Compound & Space group & Method & Result \\
\hline
hexagonal Te & No. 186 & r2SCAN+SOC & SOC-induced valence-band spin splitting 50 meV; valence-band spin-splitting constant 0.88 eV Å; magnitude of the conduction-band spin splitting 16 meV \\
monoclinic Cs$_2$RbLaCl$_6$ & No. 12 & r2SCAN+SOC & SOC-induced valence-band spin splitting 0.00 meV; valence-band spin-splitting constant 0.00 eV Å; magnitude of the conduction-band spin splitting 0.00 meV; conduction-band spin-splitting coefficient α 0.00 eV Å \\